DFT results

| compound | symmetry | functional | result |
|---|---|---|---|
| InO(OH) | P2₁3, no. 198 | DFT (r2SCAN) | conduction-band density-of-states effective mass 0.24 m_0; effective density of states in the conduction band at room temperature 2.9e+18 cm⁻³; energy difference between the first and second conduction bands 4.96 eV; hole effective mass m_p* 2.5 m_0; valence-band density-of-states effective mass 14 m_0; VB effective density of states at room temperature 1.4e+21 cm⁻³ |
| In₂Sn₃Br₈ | C2/m, no. 12 | r2SCAN+rVV10 | conduction-band density-of-states effective mass 0.74 m_0; effective density of states in the conduction band at room temperature 1.6e+19 cm⁻³; energy difference between the first and second conduction bands 0.02 eV; hole effective mass m_p* 0.77 m_0; valence-band density-of-states effective mass 1.8 m_0; VB effective density of states at room temperature 5.9e+19 cm⁻³ |
| NpO2(SeO3) | P21/m | r2SCAN+rVV10 | conduction-band density-of-states effective mass 25 m_0; effective density of states in the conduction band at room temperature 3.1e+21 cm⁻³; splitting between the lowest CB and the next like-spin CB 0.00 eV; valence-band density-of-states effective mass 29 m_0; VB effective density of states at room temperature 4e+21 cm⁻³; ΔE to next VB (same spin) 0.00 eV |
| Ba2NdUO6 | C2/m | r2SCAN+U | conduction-band density-of-states effective mass 3.3 m_0; effective density of states in the conduction band at room temperature 1.5e+20 cm⁻³; splitting between the lowest CB and the next like-spin CB 0.07 eV; valence-band density-of-states effective mass 35 m_0; VB effective density of states at room temperature 5.2e+21 cm⁻³; ΔE to next VB (same spin) 1.31 eV |